DFT results

Calculations on the BaMnP2O7(0 1 1) surface (P2_1/c) (terminated by Ba over O, Mn and O, from the bulk band edges) with r²SCAN+U yield an E_vac − E_CBM of 0.61 eV.

With DFT-r2SCAN, we obtain for a chemically disordered alloy of CrxFe1−xB4 (x = 0.25) (Pnnm) an average chromium–boron nearest-neighbour (NN) separation of 2.15 angstrom and an average iron–boron nearest-neighbour (NN) separation of 2.14 angstrom.